AgClSrTe (space group P4/nmm); DFT-PBEsol (remark: without LO-TO splitting); highest optical phonon frequency at Γ 232 cm⁻¹
STa6Te3 (space group Amm2); rVV10; volume 22.4 Å³/atom
AgCuScY (space group P4mm); DFT-HSE06; DOS within ~0.2 eV of EF 0.525 states/eV per atom; mean Fermi velocity ⟨vF⟩ 5.022 10⁵ m/s
Al3As3GaSb (space group Cm); SevenNet-l3i5 (machine-learned potential); incompressibility 60 GPa
CoCr6MnSn4 (space group I4mm); PET-OMat-S (machine-learned potential); G_VRH 42.11 GPa; isotropic Young's modulus in the Voigt–Reuss–Hill (VRH) scheme 97.16 GPa; maximum zone-centre vibrational frequency of the computational cell 266.7 cm⁻¹; ΔH_mix relative to Cr3MnSn2 (P4mm) and Cr3CoSn2 (P4mm) -2.120 meV atom⁻¹; Poisson's ratio νH in the Hill approximation 0.154; longitudinal wave velocity of the polycrystalline aggregate 3.503 km s⁻¹
MgAg2SiSe4 (space group I-42m), -3% uniaxial strain along [001]; DFT-HSE06; calculated direct gap Eg,dir 1.826 eV; E_strain 2.326 meV atom⁻¹; σ (uniaxial, tension positive) -0.946 GPa
Ba4C2CuNaO10 (space group I-42m); vdW-DF-C09; calculated band-gap energy 1.07 eV
CaSe4W (space group I4_1/a); DFT-PBEsol; calculated band-gap energy 0.32 eV
Ag2GeSe2Te (space group Imm2); optB88-vdW; DOS within ~0.2 eV of EF 0.081 states/eV per atom
Mg3Pb4S7 (space group R-3m), +2.25% uniaxial strain along [0001]; DFT-r2SCAN; volume 22.9 Å³/atom
MoNi4 (space group I4/m), +3% biaxial strain in the (001) plane, other dimensions held; DFT-HSE06; DOS within ~0.2 eV of EF 0.606 states/eV per atom; E_strain 29.82 meV atom⁻¹; mean in-plane stress (negative in compression) 13.14 GPa
Ba2PdPtTe2 (space group Pc); DFT-r2SCAN; G_VRH 24.91 GPa; isotropic Young's modulus in the Voigt–Reuss–Hill (VRH) scheme 65.69 GPa; maximum zone-centre vibrational frequency of the computational cell 161.2 cm⁻¹; ΔH_mix relative to BaPdTe (I41md) and BaPtTe (I41md) 1.346 meV atom⁻¹; Poisson's ratio νH in the Hill approximation 0.318; longitudinal wave velocity of the polycrystalline aggregate 3.454 km s⁻¹
Ba3GeOS4 (space group R3m); DFT-r2SCAN; maximum zone-centre vibrational frequency of the computational cell 679.4 cm⁻¹; ΔH_mix relative to Ba3GeO5 (P-43m) and Ba3GeS5 (P-43m) -11.72 meV atom⁻¹
gray Se, (10-10) in-plane biaxial strain of -2.25%, no out-of-plane cell relaxation; rVV10; lowest optical-branch frequency at the BZ center (negative for an imaginary mode) 123.7 cm⁻¹
CaGa2Mg2 (space group I4/mmm); DFT-HSE06; lowest optical-branch frequency at the BZ center (negative for an imaginary mode) 102.3 cm⁻¹
ScCu4Al (space group F-43m); DFT-PBEsol; lowest optical-branch frequency at the BZ center (negative for an imaginary mode) 91.08 cm⁻¹